HSE06 run on LaY5As3P3 (Cm) (remark: doubtful: it includes the strain energy of another functional's geometry) finished: alloy formation enthalpy from the C2/m parent compounds LaY5As6 and LaY5P6 = 4.885 meV/atom